[r2SCAN+rVV10] Rb2MnSc2Te6 in C2/m: atomic volume = 34.5 Å³/atom
[r2SCAN+rVV10] potassium thallium tantalum selenide (KTl2TaSe4) in I-42m, #121: me* (∥ ab) = 1.4 m_e, electron effective mass me* along the c direction = 1.4 m_e
[r2SCAN+U+rVV10] potassium silver manganese chloride (K3AgMn2Cl8) in P-3m1, #164: dNN(Mn–Cl) = 2.29 Å, dNN(Ag–Cl) = 2.67 Å, dNN(K–Cl) = 2.95 Å
[r²SCAN] Li2BaZn2Si2 in R-3m: unscreened Drude plasma energy = 2.89 eV, minimum unscreened plasma energy over polarizations = 2.06 eV, lowest-energy plasmon = 11.75 eV, solar absorptivity of the opaque material = 61 %, VLT (10 nm film) = 43 %, hyperbolic bandwidth = 0.00 eV
[r²SCAN] Cs3Cm(PO4)2 in P-3m1, #164: splitting between the top valence band and the next same-spin band = 0.13 eV
[r²SCAN] Mg-Mn-Pt-Ga compound MgMnPt4Ga2 in C2/m, #12: plasma energy = 6.29 eV, root-mean-square Fermi velocity = 8.83 ×10⁵ m/s, product of electrical resistivity ρ and carrier mean free path λ = 11.4 ×10⁻¹⁶ Ω m², minimum plasma frequency = 4.27 eV, Drude plasma energy (maximum over directions) = 7.42 eV, resistivity–mean free path product along the best axis = 8.24 ×10⁻¹⁶ Ω m²
[r²SCAN] Zr-Mo compound Zr3Mo in Imm2, #44: plasma energy = 4.42 eV, root-mean-square Fermi velocity = 4.46 ×10⁵ m/s, product of electrical resistivity ρ and carrier mean free path λ = 11.7 ×10⁻¹⁶ Ω m², minimum plasma frequency = 3.46 eV, Drude plasma energy (maximum over directions) = 5.14 eV, resistivity–mean free path product along the best axis = 8.51 ×10⁻¹⁶ Ω m²
[r2SCAN + spin-orbit coupling] C4H2KN3O in P21/c, #14: energy separation of the spin-split valence bands = 0.00 meV, α (VB spin splitting) = 0.00 eV Å, SOC-induced conduction-band spin splitting = 0.00 meV, coefficient α of the linear-in-k spin splitting in the conduction band = 0.00 eV Å
[r²SCAN] Sr-Ca-Au compound SrCaAu10 in Pmmm, #47: mean atoms-in-molecules (AIM) charge on Sr = 1.51 e, mean atoms-in-molecules (AIM) charge on Ca = 1.53 e, mean atoms-in-molecules (AIM) charge on Au = -0.30 e
[r²SCAN] Ni-Pd-Pt compound Ni9Pd2Pt in P4/mmm, #123: theoretical Eg = 0.00 eV
[r2SCAN+rVV10] bismuth selenide (Bi10Se3) in R-3m, #166: CIE 1976 lightness = 84, a* (CIELAB colour) = -2, CIELAB b* (+ yellow, − blue) = -4, CIELAB chroma C* = 4
[r²SCAN] Mg-Ni-Zn compound MgNi4Zn8 in I4/mmm, #139: CIE 1976 lightness = 77, a* (CIELAB colour) = 0.00, CIELAB b* (+ yellow, − blue) = 2, CIELAB chroma C* = 2
[r2SCAN shifted to the HSE06 gap] Sr6ZrO8 in Fm-3m: static index of refraction (electronic only) = 1.81, high-frequency dielectric constant = 3.29, n at 589 nm = 1.85, Abbe number Vd = 37, absorption threshold for vertical transitions at α = 1 μm⁻¹ = 5.33 eV, theoretical E_onset − Eg = 0.03 eV
[r²SCAN] strontium manganese rhodium arsenide (Sr2MnRh4As3) in P-4m2, #115: magnitude of the Mn quadrupole coupling constant = 16.6 MHz, highest Mn NQR frequency = 4.99 MHz
[r2SCAN+rVV10] rubidium dysprosium bismuth telluride (Rb3Dy2BiTe6) in C2/m, #12: density of states effective mass for electrons = 1.6 m_e, electron effective density of states (Nc) at 300 K = 4.9e+19 cm⁻³, energy separation to the next conduction band = 0.13 eV, hole effective mass = 1.8 m_e, density-of-states mass md* for holes = 4.0 m_e, effective density of states at the valence band edge at 300 K = 2e+20 cm⁻³
[r²SCAN] barium gold phosphide (Ba6Au5P) in Immm, #71: absorptive part of the interband relative permittivity at 0.5 eV = 56, absorptive part of the interband relative permittivity at 0.75 eV = 24, absorptive part of the interband relative permittivity at 1 eV = 12, absorptive part of the interband relative permittivity at 1.25 eV = 9.3, absorptive part of the interband relative permittivity at 1.5 eV = 8.4, absorptive part of the interband relative permittivity at 2 eV = 8.7
[r²SCAN] hexagonal tungsten disilicide: mean W Bader volume = 15.1 Å³, mean Si Bader volume = 12.5 Å³
[r2SCAN+rVV10] rubidium dysprosium thulium telluride (Rb3DyTm2Te6) in C2/m, #12: enthalpy of formation = -1.63 eV atom⁻¹
[r2SCAN+rVV10] C18H10BF2N3 in P-1, #2: energy above the hull (EAH) = 219 meV/atom, cohesion energy = 5.65 eV atom⁻¹, ρ = 1.62 g/cm^3
[r²SCAN] scandium zirconium platinum oxide (Sc2ZrPtO) in P4/mmm, #123: atomic volume = 16.3 Å³/atom
[r2SCAN+rVV10] potassium lanthanum yttrium telluride (K4La3YTe8) in R-3m, #166: energy above the hull (EAH) = 5 meV/atom, cohesion energy = 4.27 eV atom⁻¹, ρ = 4.65 g/cm^3, formation enthalpy with spin-orbit coupling = -1.714 eV atom⁻¹
[r2SCAN shifted to the HSE06 gap] BaCeO3 (barium cerate) in Imma, #74: index of refraction for a-polarized light (589 nm) = 2.10, refractive index along the b axis at 589 nm = 2.12, index of refraction for c-polarized light (589 nm) = 2.13
[r²SCAN] potassium mercury rhodium fluoride (KHgRhF6) in Imma, #74: 2p-projected electron count per F site in the occupied bands = 5.6, fluorine 2p band centre (filled states only, valence band top at zero) = -4.27 eV
[r²SCAN] ZrTiPd2Cu2In2 in P-4m2, #115: absorptive part of the interband relative permittivity at 0.5 eV = 18, absorptive part of the interband relative permittivity at 0.75 eV = 28, absorptive part of the interband relative permittivity at 1 eV = 38, absorptive part of the interband relative permittivity at 1.25 eV = 32, absorptive part of the interband relative permittivity at 1.5 eV = 21, absorptive part of the interband relative permittivity at 2 eV = 13
[r2SCAN+rVV10] Ge3As2P in C2/m, #12: stiffness matrix element C11 = 41.9 GPa, stiffness matrix element C12 = 31.4 GPa, stiffness matrix element C13 = 17.7 GPa, stiffness matrix element C22 = 144 GPa, stiffness matrix element C23 = 13.8 GPa, stiffness matrix element C33 = 100 GPa
[r²SCAN] gold rhodium oxide (AuRhO2) in P63/mmc, #194: valence-band separation Ev1 − Ev2 = 0.00 eV
[r²SCAN] Sr-Pd-Pt compound SrPd4Pt in Cmmm, #65: mean Sr Bader volume = 17.6 Å³, mean Pd Bader volume = 18.1 Å³, mean Pt Bader volume = 21.2 Å³
[r²SCAN] Sc4Pt2Zn3 in P-3m1: stiffness matrix element C11 = 166 GPa, stiffness matrix element C12 = 85.7 GPa, stiffness matrix element C13 = 65.0 GPa, stiffness matrix element C33 = 141 GPa, stiffness matrix element C44 = 30.4 GPa, stiffness matrix element C14 = 9.4 GPa
[r2SCAN + spin-orbit coupling] iron rhodium oxide (Fe3RhO) in Pm-3m, #221: m_orb(Fe) for M ∥ a = 0.063 μB, m_orb(Rh) for M ∥ a = 0.072 μB
[r²SCAN] Hf2ZrIrAg2Al3 in Amm2: absorptive part of the interband relative permittivity at 3 eV = 12, absorptive part of the interband relative permittivity at 5 eV = 9.6
[r²SCAN] Rh-Cu-Ga compound Rh2CuGa in P4/mmm, #123: CIE 1976 lightness = 79, a* (CIELAB colour) = -1, CIELAB b* (+ yellow, − blue) = 2, CIELAB chroma C* = 2
[r²SCAN] Sm3(BO3)S3 in P-1, #2: stiffness matrix element C11 = 161 GPa, stiffness matrix element C12 = 62.0 GPa, stiffness matrix element C13 = 73.0 GPa, stiffness matrix element C22 = 168 GPa, stiffness matrix element C23 = 70.2 GPa, stiffness matrix element C33 = 161 GPa